Computed values

Formula & Functional & Remark & Result \\
\hline
Y$_2$SiO$_5$(10-1) on YF$_3$(010) & r²SCAN+rVV10 with HSE06 band edges & - & barrier height for holes going from Y$_2$SiO$_5$ to YF$_3$ 3.40 eV; barrier height for electrons going from YF$_3$ to Y$_2$SiO$_5$ -0.350 eV \\
InGaSb$_2$(100) [zincblende (110)] on AgGaTe$_2$(101) & r²SCAN+rVV10 with HSE06 band edges & - & barrier height for holes going from InGaSb$_2$ to AgGaTe$_2$ 0.496 eV; barrier height for electrons going from AgGaTe$_2$ to InGaSb$_2$ -0.451 eV \\
I41/a SrMoO4(001) on P4/nmm WO3(001) & r²SCAN+rVV10 with HSE06 band edges & - & barrier height for holes going from SrMoO$_4$ to WO$_3$ -0.224 eV; barrier height for electrons going from WO$_3$ to SrMoO$_4$ 3.29 eV \\
InGaO$_3$(0001) on Na$_2$HgO$_2$(001), fit 2 & r²SCAN+rVV10 with HSE06 band edges & - & barrier height for holes going from InGaO$_3$ to Na$_2$HgO$_2$ -2.97 eV; barrier height for electrons going from Na$_2$HgO$_2$ to InGaO$_3$ -2.46 eV \\
Fm-3m BaSe(100) on R-3m RbLaSe2(10-14) & r²SCAN+rVV10 with HSE06 band edges & - & barrier height for holes going from BaSe to RbLaSe$_2$ 0.0449 eV; barrier height for electrons going from RbLaSe$_2$ to BaSe -0.158 eV \\
TiP$_2$S$_6$(100) on Ta$_3$N$_5$(110) & r²SCAN+rVV10 with HSE06 band edges & - & barrier height for holes going from TiP$_2$S$_6$ to Ta$_3$N$_5$ -1.12 eV; barrier height for electrons going from Ta$_3$N$_5$ to TiP$_2$S$_6$ -1.03 eV \\
Cmcm BaPdS2(010) on I-42d CuInSe2(101), fit 2 & r²SCAN+rVV10 with HSE06 band edges & - & barrier height for holes going from BaPdS$_2$ to CuInSe$_2$ -0.196 eV; barrier height for electrons going from CuInSe$_2$ to BaPdS$_2$ 0.265 eV \\
InGaSb$_2$(100) [zincblende (110)] on Cu$_2$HgSiTe$_4$(103), fit 3 & r²SCAN+rVV10 with HSE06 band edges & - & barrier height for holes going from InGaSb$_2$ to Cu$_2$HgSiTe$_4$ 0.464 eV; barrier height for electrons going from Cu$_2$HgSiTe$_4$ to InGaSb$_2$ -0.117 eV \\
F-43m AlAs(110) on R-3 CaSnF6(01-12), fit 2 & r²SCAN+rVV10 with HSE06 band edges & - & barrier height for holes going from AlAs to CaSnF$_6$ 6.32 eV; barrier height for electrons going from CaSnF$_6$ to AlAs 0.326 eV \\
Ca$_3$PN(100) on SiO$_2$(001) [I-42d] & r²SCAN+rVV10 with HSE06 band edges & - & barrier height for holes going from Ca$_3$PN to SiO$_2$ 5.07 eV; barrier height for electrons going from SiO$_2$ to Ca$_3$PN -1.14 eV \\
Fm-3m BaF2(110) on F-43m BN(110) & r²SCAN+rVV10 with HSE06 band edges & - & barrier height for holes going from BaF$_2$ to BN -2.87 eV; barrier height for electrons going from BN to BaF$_2$ 0.169 eV \\
ZnSnF$_6$(01-12) on Ta$_3$N$_5$(110) & r²SCAN+rVV10 with HSE06 band edges & - & barrier height for holes going from ZnSnF$_6$ to Ta$_3$N$_5$ -4.26 eV; barrier height for electrons going from Ta$_3$N$_5$ to ZnSnF$_6$ -0.171 eV \\
CaF$_2$(111) on ZrSe$_2$(0001) & r²SCAN+rVV10 with HSE06 band edges & - & barrier height for holes going from CaF$_2$ to ZrSe$_2$ -3.44 eV; barrier height for electrons going from ZrSe$_2$ to CaF$_2$ 5.21 eV \\
Pmn21 Cu2CdSiS4(010) on Fm-3m LiI(111) & r²SCAN+rVV10 with HSE06 band edges & - & barrier height for holes going from Cu$_2$CdSiS$_4$ to LiI 0.227 eV; barrier height for electrons going from LiI to Cu$_2$CdSiS$_4$ -2.38 eV \\
P-4m2 Si3Ge(112) [diamond structure (110)] on C2/m SrBi2O4(100) & r²SCAN+rVV10 with HSE06 band edges & - & barrier height for holes going from Si$_3$Ge to SrBi$_2$O$_4$ 2.31 eV; barrier height for electrons going from SrBi$_2$O$_4$ to Si$_3$Ge -0.400 eV \\
Sr$_3$BiN(110) on Ba$_3$GeO(010) & r²SCAN+rVV10 with HSE06 band edges & - & barrier height for holes going from Sr$_3$BiN to Ba$_3$GeO 0.00174 eV; barrier height for electrons going from Ba$_3$GeO to Sr$_3$BiN 0.146 eV \\
Pnma Rb2ZnCl4(001) on Fm-3m NaF(100) & r²SCAN+rVV10 with HSE06 band edges & - & barrier height for holes going from Rb$_2$ZnCl$_4$ to NaF 1.29 eV; barrier height for electrons going from NaF to Rb$_2$ZnCl$_4$ -1.58 eV \\
SiGe(110) on Ga$_2$AsP(100) [zincblende (110)] & r²SCAN+rVV10 with HSE06 band edges & - & barrier height for holes going from SiGe to Ga$_2$AsP 0.465 eV; barrier height for electrons going from Ga$_2$AsP to SiGe -0.287 eV \\
GdTaO$_4$(001) on InGaN$_2$(010) [wurtzite (10-10)] & r²SCAN+rVV10 with HSE06 band edges & 4f levels left out & barrier height for holes going from GdTaO$_4$ to InGaN$_2$ -2.48 eV; barrier height for electrons going from InGaN$_2$ to GdTaO$_4$ 1.53 eV \\
MgTi$_2$O$_5$(001) on Si(111), fit 2 & r²SCAN+rVV10 with HSE06 band edges & - & barrier height for holes going from MgTi$_2$O$_5$ to Si -2.95 eV; barrier height for electrons going from Si to MgTi$_2$O$_5$ 0.387 eV \\
Pnnm RuAs2(101) on Fd-3m Si(100) & r²SCAN+rVV10 with HSE06 band edges & - & barrier height for holes going from RuAs$_2$ to Si -0.124 eV; barrier height for electrons going from Si to RuAs$_2$ -0.242 eV \\
R-3m MgAl2Se4(0001) on Fm-3m Li2O(111) & r²SCAN+rVV10 with HSE06 band edges & - & barrier height for holes going from MgAl$_2$Se$_4$ to Li$_2$O -0.184 eV; barrier height for electrons going from Li$_2$O to MgAl$_2$Se$_4$ -4.89 eV \\
Fm-3m MgO(100) on P42/mnm NiF2(100) & r²SCAN+rVV10 with HSE06 band edges & - & barrier height for holes going from MgO to NiF$_2$ 2.05 eV; barrier height for electrons going from NiF$_2$ to MgO 2.75 eV \\
ScAuSn(100) on OsAs$_2$(101) & r²SCAN+rVV10 with HSE06 band edges & - & barrier height for holes going from ScAuSn to OsAs$_2$ 0.559 eV; barrier height for electrons going from OsAs$_2$ to ScAuSn -0.540 eV \\